First-principles data

Compound	Symmetry	Method	Heat of formation [eV atom⁻¹]
intermetallic Zr₃Cd₃Cu₂	P-62m, #189	HSE06	-0.07
In4AlN2P3	R3m	PBEsol	-0.11